Calculated properties

Crystal & Theory & Remark & log10 k_des (s⁻¹) at 200 °C & log10 k_des (s⁻¹) at 300 °C & log10 k_des (s⁻¹) at 400 °C \\
\hline
CH₂CHNH₂ on the Al-terminated (100) surface of NiAl & detailed balance with unit sticking on RPBE//rev-vdW-DF2 & the same calculation in rev-vdW-DF2 missed its lab check on binding energies & 0.6 & 3.7 & 5.9 \\